Within PBEsol, monoclinic CdSbS$_2$Br in C2/m (-3% uniaxial strain along [100]) (remark: without LO-TO splitting) is found to have a maximum zone-center phonon frequency (no LO-TO splitting) of 307 cm-1.